Simulation summary

[G0W0@r2SCAN] Ca2Mg(CO3)3 (P-3c1): calculated band gap by G0W0 = 8.82 eV
[r2SCAN+U] MgGaVO4 (P4122): magnetic moment = 0.00 μB per atom
[r2SCAN+rVV10] TiGeTe6 (C2/m): density = 6.17 g/cm³, energy above competing phases = -13 meV/atom, cohesive energy = 3.34 eV/atom; vs measured: TiGeTe6 (monoclinic): density 6.39 g/cm³ (single crystal, 113 K, X-ray density)
[r2SCAN+rVV10] Ni2BiSb (P-6m2), (10-10) surface, no spin: surface energy = 1.04 J/m²